Simulation summary

| compound | case | theory | result |
|---|---|---|---|
| bimolecular gas-phase exchange MoO$_2$(C$_2$H$_5$)Br + Zn(C$_2$H$_5$)$_2$ → MoO$_2$(C$_2$H$_5$)$_2$ + Zn(C$_2$H$_5$)Br | - | ωB97X-D3(BJ) | r(Mo–C) for the bond formed in the first product 2.10 angstrom; Mayer bond order (MBO) of the newly formed Mo–C bond in the first product 0.99; net atomic charge of Mo in the first product by Hirshfeld partitioning 0.87 e; d(Zn–Br) of the new bond in the second product 2.24 angstrom; Mayer bond order of the new Zn-Br bond in the second product 1.04; Zn Hirshfeld charge (product 2) 0.48 e |
| gas-phase protolysis MoCp2Cl2 + HI → MoCpCl2I + CpH | - | ωB97X-D3(BJ) | d(Mo-C) for the reacting bond of reactant 1 2.22 angstrom; Mo-C Mayer BO (reacting bond, reactant 1) 2.61; Mo Hirshfeld charge (first reactant) 0.50 e; H–I interatomic distance for the bond undergoing reaction in the second reactant 1.61 angstrom; second-reactant Mayer bond order for the H–I bond that undergoes reaction 0.99 |
| transition state of the gas-phase ligand exchange Mo(CH2CHCH2)Cp(CO)2 + BCl3 → MoCpCl(CO)2 + BCl2CH2CHCH2 | singlet channel, step 2 out of 2 | ωB97X-D3(BJ) | d(Mo–C) for the bond broken by the reaction 2.58 angstrom; molybdenum-carbon bond order from Mayer analysis for the bond that the reaction breaks 0.79; d(B–Cl) for the bond broken by the reaction 3.62 angstrom; boron-chlorine bond order from Mayer analysis for the bond that the reaction breaks 0.04; Mo–Cl distance (bond formed in the reaction) 2.50 angstrom; Mayer bond order of the new Mo–Cl bond made by the reaction 0.82 |